Computed values

La3YAu4Pb4 (C2/m, No. 12)
functional: BEEF-vdW
E_form: -0.6 eV per atom

Nb2V2B3 (C2/m)
functional: DFT-HSE06
E_form: -0.5 eV per atom

La2Pd4Al3Si (P-4m2, No. 115)
functional: OFR2
remark: doubtful: it includes the strain energy of another functional's geometry
E_form: -0.9 eV per atom

MnRuSi (Cm)
functional: DFT-r2SCAN
remark: doubtful
E_form: -0.5 eV per atom

LaCuZn2Si (Imm2, No. 44)
functional: DFT-PBEsol
E_form: -0.5 eV per atom

Sr2IrCu (R3m, No. 160)
functional: DFT-PBEsol
E_form: -0.1 eV per atom

Mg2Co2Ga3 (C2/m, No. 12)
functional: DFT-PBEsol
E_form: -0.2 eV per atom

NbS2 (R-3m, No. 166)
functional: RPA@r²SCAN
E_form: -1.2 eV per atom
measured: NbS2 (phase not stated): formation enthalpy -356 kJ/mol, or -1.23 eV/atom (298.15 K)

NbW2S3Te2Se (Cm, No. 8)
functional: rVV10
E_form: -0.6 eV per atom

Co2NiCu (P4mm, No. 99)
functional: RPA@PBEsol
remark: doubtful: it includes the strain energy of another functional's geometry
E_form: 0.0 eV per atom

Sr2In3GaO8 (R-3m, No. 166)
functional: DFT-r2SCAN
E_form: -2.2 eV per atom

Ti2MnCoSb2 (R3m)
functional: BEEF-vdW
E_form: -0.4 eV per atom

Ir4Ni3Ga (I4/mmm, No. 139)
functional: DFT-r2SCAN
remark: doubtful: it includes the strain energy of another functional's geometry
E_form: 0.0 eV per atom

NaLuNi2F8 (I422, No. 97)
functional: PBE+U
E_form: -3.1 eV per atom

Zr3Pt4Sb2As2 (I-42m, No. 121)
functional: DFT-PBEsol
E_form: -0.8 eV per atom

Pb3SeTe2 (Immm)
functional: AM05
E_form: -0.5 eV per atom